{"formula": "K3Na3CrBr8", "sg": "C2/m, monoclinic", "xc": "r²SCAN+U+rVV10", "electron mass (along b) [m_e]": 2.5, "electron mass (along c) [m_e]": 5.8}
{"formula": "hexagonal Nb5Ge3", "xc": "DFT-r2SCAN", "states at the Fermi level [per eV per atom]": 0.54}
{"formula": "YMn3B2", "sg": "P6/mmm", "xc": "DFT-r2SCAN", "unscreened plasma energy of free electrons [eV]": 3.69, "least unscreened plasma energy over polarisations [eV]": 2.65, "lowest plasmon [eV]": 13.75, "sunlight absorbed by an opaque piece [%]": 47, "daylight through a 10 nm film [%]": 26, "width of hyperbolic range [eV]": 0.00}
{"formula": "Ce2GeCl2", "sg": "P-3m1, trigonal", "xc": "r²SCAN+rVV10", "net magnetic moment [μB per atom]": 0.40}
{"formula": "K4Mn2O7", "sg": "C2/m, monoclinic", "xc": "r²SCAN+U", "electron density of states mass [m_e]": 6.3, "effective density of conduction states at 300 K [per cm³]": 3.9e+20, "distance to the next conduction band of its spin [eV]": 0.73, "hole mass [m_e]": 8.9, "hole density of states mass [m_e]": 8.6, "effective density of valence states at 300 K [per cm³]": 6.4e+20}
{"formula": "Sr2InOsO6", "sg": "P21/c", "xc": "r²SCAN shifted to the HSE06 gap", "refractive index at 589 nm (nearly perpendicular to the ab plane)": 2.23, "refractive index at 589 nm (at 32° from a)": 2.24, "refractive index at 589 nm (at 32° from b)": 2.28}
{"formula": "Mg2Sc3VS8", "sg": "R-3m, rhombohedral", "xc": "DFT-r2SCAN", "largest spin moment within a sphere [μB]": 1.75}
{"formula": "C15H8FNO2", "sg": "P-1", "xc": "r²SCAN+rVV10", "hole mass (at 10° from b) [m_e]": 4.0, "hole mass (at 17° from a) [m_e]": 6.1, "hole mass (at 14° from the normal to the ab plane) [m_e]": 8.3}